formula	symmetry	system	theory	remark	result
α-alumina	R-3c	Zr atom occupying an Al lattice site paired with a Si atom occupying an Al lattice site, charge -1, spin 1/2, about C1 symmetry, nucleus: O with 2 Al at 1.73 to 1.74 Å and 1 Zr at 2.10 Å, 2.1 Å from the atom with the most spin	DFT-HSE06	this charge is never the stable one	a_iso(¹⁷O) -1.20 MHz; uniaxial hyperfine constant b of the oxygen-17 nucleus (A∥ = a + 2b) -5.31 MHz; ¹⁷O NQCC -2.74 MHz; quadrupole asymmetry parameter 0.32; ∫(ρ↑ − ρ↓) dV over the atom's Voronoi cell 0.053 electrons; spin-up minus spin-down p occupation in the atom's PAW sphere 0.012 electrons
m-hafnium oxide	-	Sc atom occupying a Hf lattice site paired with a Mg atom occupying a Hf lattice site, charge 0, spin 1/2, about C1 symmetry, nucleus: O with 3 Hf at 2.05 to 2.12 Å, 3.26 Å from the atom with the most spin	r²SCAN on HSE06 geometries	in a test radical the isotropic part was over 25% off the all-electron value	a_iso(¹⁷O) -14.4 MHz; uniaxial hyperfine constant b of the oxygen-17 nucleus (A∥ = a + 2b) -12.4 MHz
monoclinic ZrO2	P21/c	Ga on Zr's site next to Si on Zr's site, charge 0, spin 1/2, about C1 symmetry, nucleus: O with 1 Si at 1.66 Å and 2 Zr at 2.22 to 2.80 Å, 2.13 Å from the atom with the most spin	PBEsol on HSE06 geometries	a lower, rearranged state exists	a_iso(¹⁷O) -51.4 MHz; uniaxial hyperfine constant b of the oxygen-17 nucleus (A∥ = a + 2b) -59.3 MHz; ¹⁷O NQCC 5.42 MHz; ∫(ρ↑ − ρ↓) dV over the atom's Voronoi cell 0.371 electrons